Calculated properties

Ba2HfSe2S2 (space group I4/mmm), point defect Al_Hf by r²SCAN+rVV10 with HSE06 band edges (remark: further charges may be stable) → emission width at 300 K (electron capture at charge 0) 0.41 eV
chalcopyrite AgAlSe2, (110) surface, Se termination above AgAl, from the bulk band edges by HSE06 hybrid DFT → ionization potential 6.38 eV
vanadium cobalt boride (VCoB3) (space group Cmcm), neutral point defect v_V, V-rich chemical potentials by r2SCAN meta-GGA → defect formation energy 2.84 eV
InSbS (space group C2/m), point defect V_Sb by r²SCAN+rVV10 with HSE06 band edges → transition level above valence band (0/-1) 0.53 eV, transition level below conduction band (0/-1) 0.88 eV, transition level above valence band (-1/-3) 1.16 eV, transition level below conduction band (-1/-3) 0.25 eV
BaLaAuSeS2 (space group Cmcm), point defect Zr_La by r²SCAN+rVV10 with HSE06 band edges (remark: further charges may be stable) → unpaired electrons (charge +1) 0.00, unpaired electrons (charge 0) 1
Ag3PS4 (space group Pmn21), point defect Ag_i, Δμ at the growth limit of lowest defect ΔHf by r²SCAN with HSE06 band edges → formation energy with Fermi level at valence band top (charge +1) -0.19 eV, formation energy with Fermi level at valence band top (charge 0) 1.68 eV, formation energy with Fermi level at valence band top (charge -1) 3.01 eV
Bi2SeS2 (space group R-3m) by HSE06 hybrid DFT → theoretical layer band gap 1.71 eV
SrAu5 (space group P6/mmm), (11-21) surface, ending in Au over SrAu4 and, on the other side, ending in SrAu4 over Au by r2SCAN meta-GGA → mean surface energy 0.83 J/m², mean tensile surface stress averaged over directions 1.3 N/m
hafnium niobium silicide (HfNb2Si2) (space group P4/mbm), neutral point defect V_Nb, Nb-rich chemical potentials by r2SCAN meta-GGA → unrelaxed formation energy 3.77 eV, change of net moment 0.0 μB
zinc-blende CdTe (space group F-43m), As on Te's site next to interstitial H by HSE06 hybrid DFT (remark: shallow levels aren't counted) → only stable charge 0 e
alpha-Al2O3, Si_Al–Si_Al by HSE06 hybrid DFT → metastable transition level above valence band (+2/+1) 6.86 eV, metastable transition level below conduction band (+2/+1) 1.24 eV, metastable transition level above valence band (+1/0) 5.99 eV, metastable transition level below conduction band (+1/0) 2.12 eV, metastable transition level above valence band (0/-1) 6.56 eV, metastable transition level below conduction band (0/-1) 1.55 eV
ordered Hf0.75Zr0.25S2 (space group R-3m), point defect F_S, site multiplicity 18, Wyckoff letter h, frac. coords 0.17 0.83 0.09 by r²SCAN+rVV10 with HSE06 band edges → transition level above valence band (+1/0) 1.68 eV, transition level below conduction band (+1/0) 0.02 eV
GdBe13 intermetallic (space group Fm-3c), (111) surface, a half layer of Be termination above a half layer of Be, a half layer of Be and 3 Be by r2SCAN meta-GGA → work function 4.57 eV
strontium yttrium oxide (SrY2O4) (space group Fd-3m), point defect F_O by HSE06 hybrid DFT (remark: further charges may be stable) → transition level above valence band (+1/-1) 5.13 eV, transition level below conduction band (+1/-1) 0.15 eV
cesium gold tin sulfide (Cs2Au2SnS4) (space group Fddd), (001) surface, CsAu termination above 2 S, from the bulk band edges by HSE06 hybrid DFT → ionization potential 5.58 eV
francium zirconium tungsten oxide (Fr2ZrW3O12) (space group C2), point defect W_Zr by r²SCAN with HSE06 band edges (remark: further charges may be stable) → unpaired electrons (charge +2) 0.00, unpaired electrons (charge +1) 1
Mg2OS (space group Pmmn), (101) surface, S termination above MgO by r2SCAN meta-GGA → outer atoms move out from slab middle (S) 0.06 Å
m-HfO2, C_O–In_Hf by HSE06 hybrid DFT → transition level above valence band (0/-3) 3.27 eV, transition level below conduction band (0/-3) 2.41 eV
copper oxide (Cu2O) (space group Pn-3m), point defect Cl_O by r2SCAN meta-GGA (remark: the host may rearrange around Cl_O(-1)) → metastable transition level above valence band (0/-1) 0.40 eV
MgB4O7 (space group Cmcm), (210) surface, O (out of B3O6) termination above BO, B2O3 (out of B3O6), Mg, BO3 (out of B3O6), BO, B3O5 (out of B3O6) and Mg by r2SCAN meta-GGA → outer atoms move out from slab middle (O) -0.02 Å
Nb2O2(SO4)3 (space group Pna21), Ti on Nb's site, site 4a at 0.12 0.62 0.05 by r²SCAN with HSE06 band edges → emission width at 300 K (electron capture at charge 0) 0.96 eV
Cu2HgGeTe2S2 (space group Fmm2), (001) surface, a half layer of Cu termination above 2 S by r2SCAN meta-GGA → work function 5.31 eV
Sr2SnS4 (space group Ama2), Sb on Sn's site by r²SCAN+rVV10 with HSE06 band edges (remark: further charges may be stable) → zero phonon line (hole capture at charge -1) 2.12 eV, relaxation energy (hole capture at charge -1) 1.05 eV, mean phonon energy (hole capture at charge -1) 16 meV, lower bound on the Huang Rhys factor (hole capture at charge -1) 65.5, classical barrier to nonradiative capture (hole capture at charge -1) 0.27 eV, emission peak if radiative (hole capture at charge -1) 1.06 eV
β-NaGaO2, point defect V_Na by r²SCAN with HSE06 band edges (remark: further charges may be stable) → unpaired electrons (charge 0) 1, unpaired electrons (charge -1) 0.00
anatase TiO2 (space group I41/amd), Al on Ti's site next to Nb on Ti's site by r2SCAN meta-GGA (remark: the host may rearrange around Al_Ti–Nb_Ti(+2); the host may rearrange around Al_Ti(+1)) → binding energy (positive if they attract) (Al_Ti(+1) + Nb_Ti(+1) → Al_Ti–Nb_Ti(+2)) 0.03 eV
rubidium gallium chromium oxide (RbGaCr2O8) (space group C2/m), (001) surface, a half layer of Rb termination above O by r2SCAN meta-GGA → filled surface states above valence top 0.16 eV, tensile surface stress averaged over directions -0.2 N/m
copper indium telluride (CuInTe2) (space group I-42d), vanadium dopant on a copper site, Δμ at the growth limit of lowest defect ΔHf by r²SCAN+rVV10 with HSE06 band edges → formation energy with Fermi level in mid gap 1.35 eV
C16H20CuMo6N6O22 (space group P-1) by HSE06 hybrid DFT → theoretical layer band gap 3.54 eV
PdB2O4 (space group I-42d), interstitial H by HSE06 hybrid DFT → transition level above valence band (+1/0) 2.24 eV, transition level below conduction band (+1/0) 0.69 eV
Ba8Bi4OF2 (space group I4/mmm), (001) surface, ending in Ba over Bi by r²SCAN+rVV10 → work function 2.33 eV
Ca2Ge (space group Pnma), Y on Ca's site, site 4c at 0.15 0.25 0.58 by HSE06 hybrid DFT → transition level above valence band (+1/0) 0.74 eV, transition level below conduction band (+1/0) 0.00 eV
Zn2GaPN4 (space group I-4), point defect V_Ga by r²SCAN with HSE06 band edges → zero phonon line (electron capture at charge -2) 1.64 eV, relaxation energy (electron capture at charge -2) 0.68 eV, mean phonon energy (electron capture at charge -2) 84 meV, lower bound on the Huang Rhys factor (electron capture at charge -2) 8.1, classical barrier to nonradiative capture (electron capture at charge -2) 0.34 eV, emission peak if radiative (electron capture at charge -2) 0.96 eV